With r2SCAN, we obtain for CoPt4Zn5 in P4/m a theoretical density of 14.09 g/cm³, a cohesion energy of 3.97 eV per atom and a DOS at the Fermi level of 0.244 per eV per atom. Calculations on cubic NaBa2BrO6 in Fm-3m with r2SCAN yield a theoretical density of 5.73 g/cm³, an energy above the convex hull of competing phases of 61 meV atom⁻¹ and a cohesion energy of 3.91 eV per atom.